| Formula | Case | Method | C_Q(⁷³Ge) [MHz] | Voronoi spin population of the atom [electrons] |
|---|---|---|---|---|
| rutile GeO₂ | Co-on-Ge substitution (Co_Ge), charge 0, spin 1/2, about D2h symmetry, nucleus: Ge with 6 O at 1.87 to 1.92 Å, 3.42 Å from the atom with the most spin, mean of 4 alike | PBEsol on HSE06 geometries | 16.1 | -0.001 |